DFT results

interstitial C at the asymmetric 48.9° grain boundary (1 -4 0)/(-10 -2 7) (Σ51) in bcc Mo, site ranked 90 of 123 from the most stable by a learned potential, 0.81 solute atoms per nm²
functional: PBEsol + Landauer transport
remark: the same calculation in r2SCAN missed its lab check on pure metals' clean boundaries
increase in resistance-area product over the clean boundary: 0.021 fΩ m²
areal resistance: 1.00 fΩ m²
mean electron reflectivity seen from the (1 -4 0) grain: 56.8 %
mean electron reflectivity seen from the (-10 -2 7) grain: 54.6 %
Landauer conductance per unit cross-sectional area: 0.5552 ×10¹⁵ S/m²